crystal & space group & system & functional & remark & specific surface energy [J/m2] \\
\hline
SrRhCoAs2 & I-4m2 & (100) surface, 7.8 Å film & DFT-r2SCAN & doubtful: it includes the strain energy of another functional's geometry & 0.92 \\
Cu₃Ni₃Ti₂ (101̄0) & R32 & film thickness 7.8 Å & DFT (LDA) & doubtful: it includes the strain energy of another functional's geometry & 2.70 \\
Ag2CdSiSSe3 & Cm & (010) surface, 4.1 Å film & DFT-r2SCAN & - & 0.37 \\
TaTbO₄ (010) & C2/c & film thickness 5.5 Å & SevenNet-l3i5 (machine-learned potential) & - & 1.19 \\
CrMo (110) & Pm3̄m & film thickness 12.7 Å & DFT (LDA) & doubtful: it includes the strain energy of another functional's geometry & 3.41 \\
NbCu2 & I4/mmm & (100) surface, 6.8 Å film & DFT (LDA) & doubtful: it includes the strain energy of another functional's geometry & 2.45 \\
Al₅Sc₄Mg (101) & P4/mmm & film thickness 9.3 Å & DFT-HSE06 & doubtful: it includes the strain energy of another functional's geometry & 1.42 \\
La8Al2Ge & C2/m & (100) surface, 8.8 Å film & MACE-MPA-0 (machine-learned potential) & - & 0.87 \\